Computed values

Crystal & System & Functional & Result \\
\hline
second intermediate in the aqueous cleavage of the Si-O bond of SiF3-OHf(OH)3 (a cluster model of a silicate of Hf) by HF with H3O⁺ & 3 further explicit waters, etchant at 1 mol/L, its parts already together, associative path; at this point: adduct & ωB97M-V/SMD//B3LYP-D4 & Si-O Wiberg bond order (bond to the leaving group) 0.62; intrinsic atomic orbital charge on the central Si 2.07 e; intrinsic atomic orbital charge on the leaving O -0.83 e \\
intermediate in the aqueous cleavage of the Si-O bond of Si(CH3)(OH)2-OSi(OH)3 (a cluster model of a low-k organosilicate) by two HF & 3 further explicit waters, etchant at 1 mol/L, its parts already together, associative path; at this point: adduct & ωB97M-V/SMD//B3LYP-D4 & Si-O Wiberg bond order (bond to the leaving group) 0.48; intrinsic atomic orbital charge on the central Si 1.83 e; intrinsic atomic orbital charge on the leaving O -1.02 e; Si-F Wiberg bond order (new bond) 0.47 \\
the second transition state in the aqueous cleavage of the Si-O bond of Si(OSiH3)(OH)2-OSiH3 (a cluster model of SiO2) by acid hydrolysis with H3O⁺ & 2 further explicit waters, etchant at 1 mol/L, associative path; at this point: Si-O breaks and H transfer & ωB97M-V/SMD//B3LYP-D4 & Si-O Wiberg bond order (bond to the leaving group) 0.21; intrinsic atomic orbital charge on the central Si 1.92 e; intrinsic atomic orbital charge on the leaving O -0.86 e \\
first transition state in the aqueous cleavage of the Si-O bond of Si(OH)3-OH by F⁻ & 1 further explicit water, etchant at 1 mol/L, associative path; at this point: Si-F forms & ωB97M-V/SMD//B3LYP-D4 & Si-O Wiberg bond order (bond to the leaving group) 0.67; intrinsic atomic orbital charge on the central Si 1.92 e; intrinsic atomic orbital charge on the leaving O -0.94 e; Si-F Wiberg bond order (forming bond) 0.20 \\
TS2 (aqueous Si–O cleavage by HF₂⁻, Si(OSiH₃)(OH)₂-OSiH₃ cluster model of SiO₂) & 6 further explicit waters, etchant at 1 mol/L, associative path; at this point: H transfer & ωB97M-V/SMD//B3LYP-D4 & Si-O Wiberg bond order (bond to the leaving group) 0.42; intrinsic atomic orbital charge on the central Si 1.91 e; intrinsic atomic orbital charge on the leaving O -0.92 e \\
third transition state in the aqueous cleavage of the Si-O bond of SiF3-OSiH3 (a cluster model of SiO2) by acetic acid & 3 further explicit waters, etchant at 1 mol/L, associative path; at this point: 2 H transfers & ωB97M-V/SMD//B3LYP-D4 & Si-O Wiberg bond order (bond to the leaving group) 0.49; intrinsic atomic orbital charge on the central Si 1.94 e; intrinsic atomic orbital charge on the leaving O -0.90 e \\
second transition state in the aqueous cleavage of the Si-O bond of Si(OH)3-OB(OH)3⁻ (a cluster model of borosilicate glass) by OH⁻ with N(CH3)4⁺ & 3 further explicit waters, etchant at 1 mol/L, its parts already together, associative path; at this point: Si-O breaks and H transfer & ωB97M-V/SMD//B3LYP-D4 & Si-O Wiberg bond order (bond to the leaving group) 0.43; intrinsic atomic orbital charge on the central Si 1.84 e; intrinsic atomic orbital charge on the leaving O -0.81 e \\
earliest intermediate in the cleavage of the Si-O bond joining SiF₃ to OSiH₃ (a SiO₂ cluster model) by aqueous H₂O₂ that keeps its O-O bond & 3 further explicit waters, etchant at 1 mol/L, associative path; at this point: adduct & ωB97M-V/SMD//B3LYP-D4 & Si-O Wiberg bond order (bond to the leaving group) 0.71; intrinsic atomic orbital charge on the central Si 2.03 e; intrinsic atomic orbital charge on the leaving O -1.02 e \\